Calculated properties

Crystal, Space group, Functional, Heat of formation [eV/atom], experimental value
C8H18N8O4S2, P2_1/c, r²SCAN+rVV10, -0.42, -
Br3HK, P2_1/c, r²SCAN+rVV10, -0.86, -
PtRhZr6, I4/mmm, r2SCAN meta-GGA, -0.49, -
RbLiTlSe2, C2/m, r²SCAN+rVV10, -0.95, -
FSe, P1, r²SCAN+rVV10, -1.10, -
Zr5Ir2In4, Pbam, r2SCAN meta-GGA, -0.68, -
InPt4, I4/m, r2SCAN meta-GGA, -0.28, -
C18H10N4O4Zn, P-1, r²SCAN+rVV10, -0.21, -
CoCu2Sc8, P-1, r2SCAN meta-GGA, -0.08, -
Ho5Tl3, P6_3/mcm, r2SCAN meta-GGA, -0.44, -
AlGaIn2Te4, C2, r²SCAN+rVV10, -0.32, -
InMn8Zr3, P3m1, r2SCAN meta-GGA, -0.14, -
Cs2O6Se2Sr, R-3m, r2SCAN meta-GGA, -1.80, -
TiNiPd3, C2/m, r2SCAN meta-GGA, -0.43, -
Be2TlZr2, Cmmm, r2SCAN meta-GGA, -0.27, -
Ge2La5Si, I4/mcm, r2SCAN meta-GGA, -0.75, -
AsFe2MgO4, C2/c, r²SCAN+U, -1.44, -
LiO8Sb3, P2_1/c, r2SCAN meta-GGA, -1.66, -
Ac3Ga6O14, P321, r2SCAN meta-GGA, -2.57, -
Ga2MgRh, P2_1/c, r2SCAN meta-GGA, -0.57, -
SSbY3, Cmcm, r²SCAN+rVV10, -1.53, -
MgSr8Zn2, C2/m, r2SCAN meta-GGA, -0.03, -
Ge2IrPtY, P4/nmm, r2SCAN meta-GGA, -0.87, -
Mn3Nb, R-3m, r2SCAN meta-GGA, 0.08, -
Br6Co2CsTl, C2/c, r²SCAN+U+rVV10, -0.97, -
Hg2Th, P6_3/mmc, r2SCAN meta-GGA, -0.36, -
Ag2Br8MnPb, P2/m, r²SCAN+U+rVV10, -0.69, -
La8O8Po3Se, P4/mmm, r2SCAN meta-GGA, -3.25, -
AgCl6Cs2Pm, Fm-3m, r²SCAN+rVV10, -2.21, -
Ba3Ca4Sn4, Immm, r2SCAN meta-GGA, -0.80, -
CuFe2O4, P4122, r²SCAN+U, -1.42, CuFe2O4 (phase not stated): formation enthalpy = -966.5 kJ/mol (298 K)
Fr2TlAsCl6, Fm-3m, r²SCAN+rVV10, -1.55, -